[PET-OMat-S (machine-learned potential)] ScAlAs₂ (space group No. 156): volume = 26.2 Å3/atom
[PET-OMat-S+D3(BJ) (machine-learned potential)] 1T-HfSe₂ (space group No. 164), strained +1.5% in shear between [11-20] and [0001]: strain energy = 0.290 meV/atom, stress in shear = 0.255 GPa
[GGA-PBE] SnPSe₃ (space group No. 14): smallest first-neighbour distance of phosphorus = 2.204 Å, maximum first-shell bond length around phosphorus = 2.262 Å
[r²SCAN] Mg6Zn2GaN (space group P4/mmm): formation energy from the elements = 0.07 eV atom⁻¹
[r²SCAN] ZnInAlO4 (space group Imma), +1.12% shear strain between [100] and [001] (remark: doubtful): m_h* (harmonic average over directions) = 1.552 mₑ
[GGA-PBE] TiMoAlC (space group No. 187): density of states within about 0.2 eV of the Fermi energy = 0.514 states/eV per atom
[PBE+D4] BiSbTe3, sheet, -1.5% uniaxial strain in its plane, at right angles to a shortest lattice vector: strain energy = 1.277 meV/atom, uniaxial stress (tension positive) = -0.838 N/m
[PET-OMAD-S (machine-learned potential)] In₅GaSb₆ (space group No. 6), +2.4% [010] uniaxial strain, lateral dimensions fixed: strain energy = 4.405 meV/atom, uniaxial stress (tension positive) = 1.757 GPa
[PET-OMat-S (machine-learned potential)] LaYRh₆Sn₄ (space group No. 191): elastic constant C44 = 59.14 GPa, polycrystalline Poisson's ratio ν (Hill average) = 0.286, polycrystalline longitudinal sound velocity = 4.773 km/s, v_t (polycrystal) = 2.613 km/s, Debye temperature (elastic) = 318.9 K
[DFT-LDA] ordered Sr₀.₅Ca₀.₅O (space group No. 166): modulus of rigidity (Hill average) = 72.31 GPa, E_VRH = 179.2 GPa, elastic constant C11 = 204.1 GPa, elastic constant C12 = 65.87 GPa, elastic constant C13 = 71.31 GPa
[GGA-PBEsol] WCrO₆, two-dimensional crystal (remark: doubtful): IP = 8.94 eV
[DFT-LDA] Ti₄C₃N (space group No. 221), -1.5% uniaxial strain parallel to [001]: volume = 9.4 Å3/atom
[TPSS] W (space group Im-3m): K_0 = 321 GPa; vs lab value: bulk modulus 311 GPa (293 K)
[PET-OMAD-S+D3(BJ) (machine-learned potential)] ordered W₀.₂₅Mo₀.₇₅S₁.₅Te₀.₅ (space group No. 44): K_0 = 73 GPa
[DFT-LDA] ordered Sn₀.₂₅Si₀.₇₅C (space group No. 38), -0.8% uniaxial strain parallel to [100]: calculated minimum direct band gap = 1.244 eV
[GGA-PBE] Mn4SiGe3 (space group R3), +1.5% biaxial strain in the (11-20) plane: density of states within about 0.2 eV of the Fermi energy = 0.527 states/eV per atom, spin polarisation near the Fermi level = -13.14 %, maximum local spin moment = 2.111 μ_B, strain energy = 4.418 meV/atom, mean in-plane stress (negative in compression) = 3.794 GPa